We ran r²SCAN on Cr substituting for Ti (Cr_{Ti}) in L12 titanium trialuminide (1 in 8) and found that its lattice constant a is 3.953 Å, its mean distance from the doped site to its 12 nearest neighbours is 2.779 Å and its change in volume per atom is -0.222 %.
We ran r²SCAN on Cl substituting for O (Cl_{O}) (site 4 of 4) in TiSrP2O8 (space group C2/c) (6.25% Cl) and found that its net spin moment of the cell is 1 μB and its largest spin moment on one atom is 0.620 μB.
We ran vdW-DF on a neutral Ca antisite on the Au site (Ca_{Au}) in Au2CaGe2 (space group I4/mmm) (25-atom cell) and found that its density of states within about 0.4 eV of the Fermi level is 0.300 states/eV per atom.
We ran BLYP on the (11-20) surface of BaNiCu2 (space group R-3m) (8.3 Å film) and found that its work function is 1.8 eV.
When HfAuZn4 (space group P6/mmm) is calculated with PET-MAD-S 1.6 (machine-learned potential), the shear modulus (Hill average) is 45.81 GPa, the Young's modulus (Hill average) is 121.0 GPa, the elastic constant C11 is 188.0 GPa, the elastic constant C12 is 73.09 GPa, the elastic constant C13 is 75.68 GPa and the elastic constant C33 is 188.8 GPa.
When BaCoTe2O8 (space group C2/m) is calculated with r²SCAN, the net magnetic moment is 0.2 μB per atom.
When an AlWTi2(110) slab (space group Fm-3m) (4.5 Å film) is calculated with EAM (force field), the surface energy is 1.4 J/m².
We ran r2SCAN+SOC on the (001) surface of UMoC2 (space group Pnma) (11.0 Å film) and found that its density of states within about 0.2 eV of the Fermi level is 1.205 states/eV per atom.
We ran OFR2 on the (10-11) surface of Ca4Pt3 (space group R-3m) (12.4 Å film) and found that its density of states within about 0.2 eV of the Fermi level is 0.436 states/eV per atom.
When a Ru2MoNb3(110) slab (space group P4/mmm) (4.5 Å film) is calculated with HLE17, the work function is 4.7 eV.
We ran HSE06+D3(BJ) on VNCl4 (space group P-1) and found that its theoretical widest gap near the Fermi level is 2.662 eV and its theoretical gap between filled and empty levels is 2.662 eV.
When the (110) surface of Pd4NiIn5 (space group P4/mmm) (4.5 Å film) is calculated with GGA-PBEsol, the density of states within about 0.2 eV of the Fermi level is 0.518 states/eV per atom.
When GaInO3 (space group P6_1) is calculated with GGA-PBEsol, the formation energy is -1.7 eV per atom.
We ran GGA-PBEsol on neutral O in an interstitial position (O_{i}) in Hf6GeAs2 (space group P31m) (27-atom cell, from the pure elements) and found that its formation energy is -3.7 eV.
When an AlRuTi4N2(11-20) slab (space group P-6m2) (5.9 Å film) is calculated with HSE06, the theoretical band gap is 0.0 eV.
We ran HSE06 on Ga2FeY8 (space group C2/m) (remark: doubtful: it includes the strain energy of another functional's geometry) and found that its formation energy is -0.1 eV per atom.